formula; space group; theory; magnetic moment per atom [μ_B/atom]
orthorhombic La2N3Ru; Immm; r²SCAN+rVV10; 0.00
luzonite-type As4GaIn3; P-43m; r²SCAN+rVV10; 0.00